Calculated properties

Calculations on H$_{2}$O adsorbed on the Ir (211) facet with detailed balance with unit sticking on optB88-vdW//rev-vdW-DF2 (remark: the same calculation in rev-vdW-DF2 missed its lab check on binding energies) yield a lg(k$_{des}$/s⁻¹) at T = 200 °C of 8.0, a lg(k$_{des}$/s⁻¹) at T = 300 °C of 9.1 and a lg(k$_{des}$/s⁻¹) at T = 400 °C of 9.8. With DD-PBE0 on r²SCAN geometries, we obtain for an interstitial Al atom in phosphosilicate glass with P/Si ratio 1/8 (averaged over the lowest-energy site in each cell) (remark: not checked against measurements; the glass is a bond-switching model) a charge-state transition level (+3/+1) referenced to the VBM of 3.50 eV. With RPBE//rev-vdW-DF2, we obtain for surface decomposition of TaBr$_{2}$* to TaBr* + Br* on the Si termination of TaSi$_{2}$(10$\bar{1}$2) (remark: this method puts whole depositions too far uphill) a reaction energy at infinite separation of the adsorbed species of -0.15 eV. With rev-vdW-DF2, we obtain for Hacac/Rh(211) (Hacac: acetylacetone (enol)) (remark: this method missed its lab check) an adsorption energy, with more negative values meaning stronger binding of -2.00 eV and an E$_{f}$ [CH$_{4}$(g)/H$_{2}$O(g)/H$_{2}$(g) reference] of 3.29 eV.